DFT results

formula; space group; system; functional; remark; result
triclinic CaY7Cr8Te8O48; P-1, triclinic; -; r2SCAN+U; -; formation enthalpy -2.37 eV atom⁻¹
monoclinic Cu6ZnAl3 (10-4) surface; P2_1/m, monoclinic; -; r²SCAN; -; vacuum work function 4.44 eV
tetragonal Sr2GaTaO6 (100) surface; I4/m, tetragonal; -; r2SCAN+rVV10; -; surface energy σ 1.66 J m⁻²
Sr3Pd4In4; I-43m; (110) surface; r²SCAN; -; adsorption energy of the undissociated H2S molecule with the r²SCAN meta-GGA -0.55 eV
Fe3Co4; I4/mmm; (110) surface; r²SCAN; on (110), next to Co and Fe; energy of dissociatively adsorbed H2 with adjacent fragments, using the r²SCAN functional -1.18 eV
perovskite NaSbO3; Pnma; -; HSE06; -; formation enthalpy -1.57 eV atom⁻¹
tetragonal U2Ru2Sn (201) surface; P4/mbm, tetragonal; -; r²SCAN; -; vacuum work function 3.39 eV
tetragonal TlCa2Pb2Te5; I4/mmm, tetragonal; -; r²SCAN; -; "density 6.57 g/cm^3; E_hull (compound itself excluded from the hull) 30 meV per atom; cohesive energy 3.32 eV atom⁻¹; DOS(EF) 0.28 per eV per atom"
cubic ordered Mg0.75Cd0.25Se; P-43m, cubic; Pd at an interstitial site (Pd_i); r2SCAN+rVV10; -; "Pd–host binding energy for a single guest atom -1.15 eV; ΔV on adding one Pd atom 4.8 Å3; change in total cell magnetisation on addition of one palladium atom 0.00 μ_B"
TlSc15Ta16O64; C2; -; r²SCAN; -; volume per atom 11.7 Å³/atom
tetragonal Ba8Ta7MoO16N8; P4mm, tetragonal; -; r²SCAN; -; volume per atom 14.2 Å³/atom
CaPdGa2; Cmcm; -; r2SCAN+rVV10; -; formation enthalpy -0.70 eV atom⁻¹